Simulation summary

chalcopyrite cadmium germanium diarsenide, (001) surface plane, terminated by a half-occupied layer of As, with CdGe beneath | r2SCAN+rVV10 | specific surface energy: 0.82 J/m²
RbNTeO₃F₄ (space group P1̄, no. 2), (100) surface plane, O-terminated, with O, a half-occupied layer of N₂F₄ and Rb beneath | r²SCAN | specific surface energy: 0.20 J/m²
orthorhombic molybdenum monoboride, (010) surface plane, Mo-terminated, with B beneath | r²SCAN | specific surface energy: 3.10 J/m²
ThNi₂B₂C (space group I4/mmm, no. 139), (101) surface plane, terminated by a half-occupied layer of Th, with Ni beneath | r²SCAN | specific surface energy: 1.97 J/m²